Compound & Case & Theory & Remark & Energy of dissociation at 0 K [eV] \\
\hline
gas-phase dissociation FeCpMe(CO)2⁺ → FeMe(CO)2 + Cp⁺ & - & ωB97M-V//ωB97X-D3(BJ) & not checked against measurements; the double hybrid and the other functionals disagree; a ground state's spin is unsure & 4.53 \\
gas-phase dissociation Co(MeCp)(C4H6)⁺ → Co(MeCp)⁺ + 1,3-C4H6 & ligand: butadiene & ωB97M-V//ωB97X-D3(BJ) & not checked against measurements; the double hybrid and the other functionals disagree & 2.53 \\
the gas-phase dissociation BMe2(CH2Ph)⁻ (rearranged) → BMe2⁻ + CH2Ph & - & ωB97M-V//ωB97X-D3(BJ) & not checked against measurements; the ion is at best metastable & 3.46 \\
gas-phase dissociation Ge(OH)(iPr-amd)⁺ → Ge(OH)⁺ + iPr-amd & iPr-amd: N,N'-diisopropylacetamidinato & ωB97M-V//ωB97X-D3(BJ) & not checked against measurements & 3.15 \\
gas-phase dissociation VEt3(OH)⁻ → VEt2(OH)⁻ (rearranged) + C2H5 & - & ωB97M-V//ωB97X-D3(BJ) & not checked against measurements & 2.53 \\
gas-phase dissociation Co(acac)(C2H4)⁺ → Co(acac) + C2H4⁺ & acac: acetylacetonato & ωB97M-V//ωB97X-D3(BJ) & not checked against measurements & 5.33 \\
the gas-phase dissociation PdCl2(cod)⁺ → PdCl2 + cod⁺ & cod: 1,5-cyclooctadiene & ωB97M-V//ωB97X-D3(BJ) & not checked against measurements & 2.60 \\
gas-phase dissociation PdCpH⁻ → PdCp + H⁻ & - & ωB97M-V//ωB97X-D3(BJ) & not checked against measurements; a structure keeps a stray imaginary mode & 3.15 \\
gas-phase dissociation W(C2Me2)(CO)5⁺ → W(CO)5 + MeC≡CMe⁺ & C2Me2: 2-butyne & ωB97M-V//ωB97X-D3(BJ) & not checked against measurements & 3.74 \\
the gas-phase dissociation Fe(CO)4(NCMe)⁻ (in loosely held pieces) → Fe(CO)3(NCMe)⁻ (rearranged) + CO & NCMe: acetonitrile & ωB97M-V//ωB97X-D3(BJ) & not checked against measurements; the double hybrid and the other functionals disagree; the ion may have a lower form & 1.01 \\
gas-phase dissociation HfI(NMe2)2⁺ → HfI(NMe2) + NMe2⁺ (rearranged) & - & ωB97M-V//ωB97X-D3(BJ) & not checked against measurements & 3.71 \\
gas-phase dissociation W(CO)5(py)⁺ → W(CO)4(py)⁺ + CO & py: pyridine & ωB97M-V//ωB97X-D3(BJ) & not checked against measurements; far from the other functionals & 1.59 \\